Calculated properties

| compound | case | method | remark | result |
|---|---|---|---|---|
| amorphous InGaZnO4 (a-InGaZnO4) | In atom (bonded to 6 O; 3.64 Å from the defect) at an O vacancy holding one H (charge -1; as H on metal; the missing O was bonded to 1 In and 2 Ga; nearest metals Ga at 1.7 Å, Ga at 1.8 Å, In at 2.4 Å, Zn at 2.8 Å and Zn at 3.2 Å) | r2SCAN | such values missed their lab check, which had only other elements; a learned potential made the glass; metals trap two of the electrons, and in HSE06 such forms are almost never as stable as charge +1 | ¹¹⁵In quadrupolar coupling constant C_Q -133 MHz; EFG asymmetry parameter η 0.81 |
| amorphous indium zinc oxide with an atomic In:Zn ratio of 2:1 | In atom (bonded to 6 O at 2.07 to 2.42 Å), defect-free quenched configuration #8 | r2SCAN with semicore states | such values missed their lab check, which had only other elements; a learned potential made the glass | ¹¹⁵In quadrupolar coupling constant C_Q 178 MHz |
| amorphous In-Ga-Zn oxide (In:Ga:Zn = 3:2:1) | In atom (bonded to 6 O; 2.86 Å from the defect) at interstitial H (charge -1; as a hydroxyl; nearest metals Ga at 2.3 Å, In at 2.3 Å, In at 2.6 Å, In at 2.9 Å and Ga at 2.9 Å) | HSE06 on r2SCAN geometries | such values missed their lab check, which had only other elements; a learned potential made the glass; it may ionize in a larger cell; metals trap two of the electrons, and in HSE06 such forms are almost never as stable as charge +1 | ¹¹⁵In quadrupolar coupling constant C_Q 226 MHz |
| amorphous indium zinc oxide with an atomic In:Zn ratio of 1:2 | In atom (bonded to 5 O; to 4 O without the defect; 3.46 Å from the defect) at interstitial H (charge +1; as a hydroxyl; nearest metals Zn at 2.3 Å, Zn at 2.4 Å, Zn at 2.5 Å, In at 2.6 Å and Zn at 2.7 Å) | LAK on r2SCAN geometries | such values missed their lab check, which had only other elements; a learned potential made the glass; includes a lasting rearrangement of the glass | ¹¹⁵In quadrupolar coupling constant C_Q -298 MHz |